Calculations on Ac2Rh in R-3m, rhombohedral with r2SCAN+rVV10 yield an atomic volume of 36.1 Å³ per atom.
With r2SCAN+rVV10, we obtain for Rb6AuCl4 in Cmcm an atomic volume of 38.6 Å³ per atom.
Calculations on yttrium monosilicide in P2_1/m, monoclinic with DFT (r2SCAN) yield an atomic volume of 21.7 Å³ per atom.
Calculations on Pb2CuCl6 in P2_1/c, monoclinic with r2SCAN+U+rVV10 yield an atomic volume of 24.5 Å³ per atom.
Calculations on Ca3Pt2Ga4 in C2/m, monoclinic with DFT (r2SCAN) yield an atomic volume of 21.4 Å³ per atom.
Calculations on Tl3Y3TiS8 in R-3m, rhombohedral with r2SCAN+rVV10 yield an atomic volume of 26.0 Å³ per atom.
With r2SCAN+rVV10, we obtain for Rb3La2SmS6 in C2/m, monoclinic an atomic volume of 29.6 Å³ per atom.
With DFT (r2SCAN), we obtain for ScPd2Si in Pnma, orthorhombic an atomic volume of 16.0 Å³ per atom.
Calculations on Hg3SnSe2F6 in C2/m, monoclinic with DFT (r2SCAN) yield an atomic volume of 19.1 Å³ per atom.
Calculations on C12H9ClFNO3 in P-1, triclinic with r2SCAN+rVV10 yield an atomic volume of 9.5 Å³ per atom.
With r2SCAN+rVV10, we obtain for C18H16N2O2 in P-1, triclinic an atomic volume of 9.2 Å³ per atom.
Calculations on NbVMo6 in Amm2, orthorhombic with DFT (r2SCAN) yield an atomic volume of 15.6 Å³ per atom.